Simulation summary

| Formula | Symmetry | Method | Reflectivity R(λ = 589 nm) [%] | Index of refraction at 589 nm | Optical constant k at λ = 589 nm | Index of refraction at 193 nm | Optical constant k at λ = 193 nm |
|---|---|---|---|---|---|---|---|
| MgPt₅Sn | No. 123 | LAK | 60.81 | 3.208 | 3.878 | 1.372 | 1.715 |